With SCAN+rVV10, we obtain for La6In2CO (Fm-3m) a density of electronic states g(E) within roughly 0.4 eV on either side of the Fermi level of 0.512 states/eV per atom.